Computed values

AlCu (space group P4/mmm), +2.25% biaxial strain in the (001) plane by DFT-PBEsol (remark: without LO-TO splitting) -> top optical phonon 250 cm⁻¹
ordered W$_{0.5}$Mo$_{0.5}$S$_{0.5}$Te$_{1.5}$ (space group P3m1, trigonal), under uniaxial strain of +1.2% in the [1$\bar{1}$00] direction by rVV10 (remark: without LO-TO splitting) -> top optical phonon 372 cm⁻¹
CuCd (space group Pm$\bar{3}$m, cubic), under biaxial strain of +0.5% in the (001) plane by LAK -> volume 17.2 Å³ per atom
SrAl$_{2}$ZrO$_{6}$ (space group P4/mmm, tetragonal), at p = 8 GPa by HSE06@PBE -> calculated band gap 3.67 eV
NaSb (space group Fm$\bar{3}$m, cubic) by MS2 -> density of states within about 0.2 eV of the Fermi level 1.093 states/eV per atom, mean Fermi velocity 5.135 10⁵ m/s
CoPt$_{3}$Ge$_{2}$Si$_{2}$ (space group Pm, monoclinic) by rSCAN -> density of states within about 0.2 eV of the Fermi level 0.295 states/eV per atom
Mg4SnO5 (space group R-3m) by DFT-r2SCAN -> hole mass (harmonic mean over directions) 1.548 m_e
Pb8S3Se5 (space group Pm), +1.6% biaxial strain in the (001) plane, other dimensions held by mBJ (remark: doubtful) -> hole mass (harmonic mean over directions) 0.203 m_e